Calculations on the band of the Si-O stretch of OH bonded to Hf and Si (one mode per cell) at the reacting site after the step Hf-O-H* + TiCl4 → Hf-O-TiCl3* + HCl (earlier: HfCl4 binds at O-H and loses Cl as HCl, then H2O replaces the grafted group's Cl with OH, releasing HCl (three times)) on α-cristobalite SiO₂(101) with a single-silanol density of 4.9 nm⁻² (cell covering 1.6 square nanometres) with PBEsol (remark: not checked against measurements; the product may have lower forms; less sure, as it couples to atoms that were held; rough, from few k-points) yield a total in-plane IR intensity per cell (both components added) of 190 km/mol.